Calculated properties

| crystal | space group | system | functional | remark | result |
|---|---|---|---|---|---|
| hydroxylated m-HfO2(-111) (2.3 terminal OH and 2.3 μ-OH per nm²) | - | band of the bend of OH bonded to two Hf (mixed with the motion of the slab's own bonds; the 5th highest in wavenumber of 5 such; one mode per cell) at the reacting site before the step O-H* + RuCp2 → O-Ru(C5H5)* + CpH, cell area 1.3 nm² | r2SCAN+rVV10 | - | relative contribution of the named vibration to the band 62 % |
| W_Co at the Si-terminated CoSi2(111)/Ta-terminated WC-type TaN(0001) coincidence interface | - | one impurity atom per 0.86 nm², near-coincidence match of 7:12 surface cells, in-plane rotation 10.9°, misfit accommodated by straining TaN -2.2% and -2.2% | PBEsol | not checked against measurements; an idealized interface, with no sites tried inside the TaN | segregation energy from its most stable form, off the lattice sites beside an empty Co site, in bulk CoSi2 (negative if bound) (most stable site) -1.72 eV |
| the transition state of the gas-phase ligand exchange MoCp2Cl2 + SiH3N(CH3)2 → Mo(N(CH3)2)Cp2Cl + SiH3Cl | - | singlet path, step 1 of 2 | ωB97X-D3(BJ) | - | magnitude of the imaginary vibrational frequency 148 cm^-1; Hirshfeld partial charge summed over the first reactant's atoms 0.14 e |
| CH3 adsorbed on Ru(0001) precovered with 1.9 (MeCp) per nm² | - | 1.59 nm² cell | r2SCAN+rVV10//rev-vdW-DF2 | the same calculation in rev-vdW-DF2 missed its lab check on clean surfaces | E_ads (negative if bound) -2.26 eV |
| amorphous phase of InGaZnO4 | - | one Ne atom | transition-state theory on r2SCAN on r2SCAN+rVV10 geometries | not checked against measurements; a learned potential made the glass; uncertain by an order of magnitude or more; a real film may be far more permeable; in some cells a lower path may be missing, or the top is approximate, as no saddle converged | log10 permeability in mol/(m s Pa) at 25 °C (dilute-gas limit, median of 5 cells) -57.5; log10 permeability in mol/(m s Pa) at 200 °C (dilute-gas limit, median of 5 cells) -41.4; log10 permeability in mol/(m s Pa) at 400 °C (dilute-gas limit, median of 5 cells) -33.3 |
| H-terminated InN(0001) apart from the reaction site | - | reaction CH3* + H* → CH2* + H2(g) (elimination from an adsorbed fragment; the group's H leaves with the other site's H) at two neighbouring top atoms (In-CH3 and In-H), H on 3 of every 4 surface atoms, 1.30 nm² slab cell | r2SCAN+rVV10 | - | d(H–H) at the TS (bond formed) 0.92 Å; R(C-H) in the transition-state geometry, bond broken 1.57 Å; R(In-H) in the transition-state geometry, bond broken 1.94 Å; lower bound on ν_imag at the transition state 842 cm^-1 |
| Pd2Si (palladium silicide) | P-62m | rhenium substituting for palladium (Re_Pd), lowest-energy inequivalent site, rich limits bounded by the elemental phases or spontaneous vacancy formation, competing compounds not considered | optB86b-vdW on r2SCAN geometries | not checked against measurements | dissolution energy of Re from bulk Re (Pd-rich) 2.29 eV; dissolution energy of Re from bulk Re (Si-rich) 1.27 eV |
| Ir(111), with a quarter layer of O in fcc hollows (2×2) | - | C atom (bonded to 3 H and O; one of 4 alike) of intact adsorbed Ti(OMe)4, coverage 0.98 per nm² | PBEsol ΔSCF on r2SCAN+rVV10 geometries | not checked against measurements; a bond of the surface opens | core-level C 1s binding-energy shift (relative to C bonded to 3 H and O in gaseous Ti(OMe)4, after adding the adsorbate-free surface's work function) -0.92 eV |
| amorphous phase of GeS2 | - | reaction Ge-S + H2 → Ge-H + H-S of one molecule with one Ge-S bond, site selected as typical, Ge–S distance 2.26 Å, first shell of 4 S for the attacked Ge and 2 Ge for the leaving S, Ge–S–Ge = 83° | r2SCAN+rVV10 | this method missed its lab check on reaction energies; a learned potential made the glass | Gibbs free energy of reaction at 25 °C with each gas at 1 bar 0.87 eV; Gibbs free energy of reaction at 400 °C with each gas at 1 bar 1.31 eV; Gibbs free energy of reaction at 900 °C with each gas at 1 bar 1.89 eV |
| IrSi (iridium monosilicide) | Pnma | vacancy-assisted palladium migration, substitutional on the Si site, paired with a Si vacancy, b < a < c setting, chemical potentials limited by the elemental phases or spontaneous vacancy formation, competing compounds neglected | PBEsol on r2SCAN geometries | the same calculation in r2SCAN missed its lab check; an upper bound; diffusion in real samples may be far faster | diffusion activation energy at the equilibrium vacancy concentration under Ir-rich conditions 2.60 eV; diffusion activation energy at the equilibrium vacancy concentration under Si-rich conditions 4.05 eV |
| dried amorphous SiO2, with strained, exposed Si and 1.4 free OH per nm² | - | surface O atom (bonded to 2 Si, and to Mg of the adsorbate; 0.5 Å below the adsorbate-free surface's top heavy atom) beside intact adsorbed MgCp2, coverage 0.69 per nm² | r2SCAN on r2SCAN+rVV10 geometries | one small patch, and a learned potential made the glass; the surface is metastable, as it has a lower form; partly dissociated, with a bond stretched by over 18%; at best metastable, as a reacted form is lower | initial-state Bader charge of O (no core hole) -1.62 e; Q_Bader of O (final state, incl. core-hole charge) -0.94 e |
| reaction Ni(tmeda)Cl* + AlH(CH3)2Cl* → NiH(tmeda)Cl* + Al(CH3)2Cl* on Al-terminated Ni2Al3(10-11) | - | tmeda: tetramethylethylenediamine | optB88-vdW//rev-vdW-DF2 | this method puts whole depositions too far uphill | reaction energy with each species adsorbed separately 0.05 eV |